Computed values

With DFT (r2SCAN), we obtain for wurtzite GaN alloyed with Be and Zr at 8.33% and 8.33% of the cation sites, respectively (no applied stress, one SQS realization with cell contents Ga₄₀Be₄Zr₄N₄₈) (remark: not checked against measurements) a lattice constant a of 3.195 Å and a lattice constant c of 5.160 Å.